DFT results

Formula & Symmetry & System & Theory & Remark & Result \\
\hline
Ge + Rb system (two neutral atoms in free space) & - & lowest electronic state found, classical scattering, repulsive part of the potential, vs. center-of-mass energy & scalar-relativistic MP2 & not checked against measurements & momentum-transfer cross section (at 100 eV) 4.42 Å²; momentum-transfer cross section (at 300 eV) 2.63 Å²; momentum-transfer cross section (at 1000 eV) 1.42 Å²; momentum-transfer cross section (at 3000 eV) 0.748 Å² \\
TaB & Cmcm & r2SCAN structure, axes c < a < b & HSE & - & ballistic conductance per area (across the (001) plane) 0.554 ×10¹⁵ S/m²; ballistic conductance per area (across the (100) plane) 0.438 ×10¹⁵ S/m²; ballistic conductance per area (across the (010) plane) 0.545 ×10¹⁵ S/m²; ballistic conductance per area (across the (110) plane) 0.455 ×10¹⁵ S/m²; ballistic conductance per area (across the (101) plane) 0.483 ×10¹⁵ S/m²; ballistic conductance per area (across the (011) plane) 0.555 ×10¹⁵ S/m² \\